First-principles data

PW91 predicts that neutral Li on the In site in GaInLi3 (space group R3m, #160) (35-atom simulation cell, with respect to the elemental phases) (remark: doubtful: it includes the strain energy of another functional's geometry) has a ΔEf of 0.49 eV.